Computed values

Calculations on LaSnSe (100) [P4/nmm, No. 129] (slab thickness = 12.5 Å) with HSE yield a work function of 3.88 eV.
With N12, we obtain for the (101) surface of PtAuSn4 [P4/mmm] (7.6 Å film) a work function of 3.74 eV.
With HSEsol, we obtain for a (110)-oriented slab of MnNi₂Al₃ (≈8 Å thick, Al → Zn substitution at the outermost Al sites) (remark: doubtful) a work function of 4.67 eV.
With r²SCAN, we obtain for Ti₃Pt₂NiSi₃ (100) [Imm2, No. 44] (slab thickness = 8.1 Å) a work function of 4.16 eV.
Calculations on the (010) surface of CoSn4 [Ccce] (23.0 Å film) with DFT-LDA yield a work function of 4.44 eV.
With DFT-LDA, we obtain for Ru₃Rh₂CoAl₆ (001) [Immm, No. 71] (slab thickness = 18.8 Å) a work function of 4.99 eV.
With HSE, we obtain for LaOsGe₃ (100) [I4mm, No. 107] (slab thickness = 17.7 Å) a work function of 4.18 eV.
Calculations on Mg₃Y₃CuZn₂ (101̄0) [P6̄2m, No. 189] (slab thickness = 12.8 Å) with AM05 yield a work function of 2.38 eV.
Calculations on Sc₄ZrNi₅ (110) [P4/mmm, No. 123] (slab thickness = 4.4 Å) with r²SCAN yield a work function of 3.30 eV.
Calculations on a (001)-oriented slab of Ta₁₀Nb (approx. thickness: 7 Å, orientation: {510} (parent cubic basis), substitution: W for outermost Ta) with GGA-PBEsol yield a work function of 4.03 eV.
Calculations on Rh₂CuAl₃ (101) [P4/mmm, No. 123] (slab thickness = 11.2 Å) with vdW-DF-cx yield a work function of 3.99 eV.
With r²SCAN, we obtain for a (110)-oriented slab of PdAl₂ (approximately 15 Å thick) a work function of 4.53 eV.
Calculations on Ca₄AuZn (110) [P4/mmm, No. 123] (slab thickness = 10.3 Å) with r2SCAN+D3(BJ)-ATM yield a work function of 2.92 eV.
Calculations on the (0001) surface of La2Pd6B [R-3m] (15.4 Å film) with GGA-PBEsol yield a work function of 4.00 eV.
With DFT-LDA, we obtain for BaPdP (112̄0) [P6̄m2, No. 187] (slab thickness = 10.4 Å) a work function of 3.38 eV.
Calculations on Sc₂HfIr₃ (110) [P4/mmm, No. 123] (slab thickness = 8.8 Å) with vdW-DF3-opt2 yield a work function of 4.44 eV.